| crystal | functional | remark | activation barrier relative to the adsorbed reactant [eV] | Ea,app (from the gas-phase reactant) [eV] |
|---|---|---|---|---|
| reaction Al(CH3)2(Cp)* → Al(CH3)(Cp)* + CH3* on Al-terminated D023-ZrAl3(110) | RPBE//rev-vdW-DF2 | the saddle has no imaginary mode on a rigid slab | 0.00 | -0.12 |